| formula | symmetry | functional | result |
|---|---|---|---|
| RbBeCrS3 | #63 | r2SCAN meta-GGA | hole effective mass along the a axis 0.51 m0; hole effective mass along the c axis 7.5 m0; b-axis hole effective mass 18 m0 |
| NaUICl4 | C2/m | r2SCAN+U shifted to the HSE06 gap | refractive index along the b axis at 589 nm 1.71; n (λ = 589 nm, E at 5° to a) 1.71; refractive index at 589 nm nearly normal to the ab plane 1.78 |
| CaAg2GaAl | #44 | r2SCAN meta-GGA | average volume per atom 20.7 Å3/atom |
| BiCu3Co4O12 | #204 | r2SCAN+U | average volume per atom 9.2 Å3/atom |
| Zr6Rh5Au | Immm | r2SCAN meta-GGA | σ_abs/V for a small spherical nanoparticle in water at λ = 400–700 nm 20 μm²/μm³; σ_abs/V for a small spherical nanoparticle in water at λ = 700–1350 nm 4.8 μm²/μm³ |
| KGaPo2 | #140 | HSE06 hybrid DFT | theoretical bandgap energy 0.85 eV |
| C8H11NO3S2 | P-1 | r2SCAN+rVV10 | principal component of the electric field gradient at the nitrogen site -9.85 ×10²¹ V/m²; (Vxx − Vyy)/Vzz at the N site 0.90; magnitude of the N quadrupole coupling constant 4.87 MHz; highest nuclear quadrupole resonance frequency of nitrogen 4.75 MHz |
| CsLaCuCl5 | #15 | r2SCAN+rVV10 | Cu–Cl nearest-neighbor distance 2.32 Å; La–Cl nearest-neighbor distance 2.76 Å; Cs–Cl nearest-neighbor distance 3.30 Å |
| SrPtGe2Si | I4mm | r2SCAN meta-GGA | reflectivity for light of wavelength 450 nm 45 %; reflectivity for light of wavelength 550 nm 46 %; reflectivity for light of wavelength 633 nm 53 %; reflectivity for light of wavelength 650 nm 54 % |
| Ba2LaWO6 | #12 | r2SCAN+U | hydrostatic pressure coefficient of the energy gap -9.5 meV/GPa; theoretical slope of Eg versus the natural logarithm of volume 1.23 eV; theoretical change in the smallest direct energy gap per unit volumetric strain 0.89 eV; log-log slope of magnetic moment versus volume 0.25; hydrostatic bulk modulus 130 GPa |
| K4Y3SbSe8 | #166 | r2SCAN+rVV10 | principal component of the electric field gradient at the yttrium site 1.40 ×10²¹ V/m²; (Vxx − Vyy)/Vzz at the Y site 0.25; principal component of the electric field gradient at the antimony site -2.53 ×10²¹ V/m²; (Vxx − Vyy)/Vzz at the Sb site 0.00; magnitude of the Sb quadrupole coupling constant 33.2 MHz; highest nuclear quadrupole resonance frequency of antimony 9.96 MHz |
| GdY15O24 | #5 | r2SCAN meta-GGA | b-axis hole effective mass 3.7 m0; hole eff. mass (17° from bc-plane normal) 7.4 m0; valence-band hole effective mass at an angle of 17° to c 11 m0 |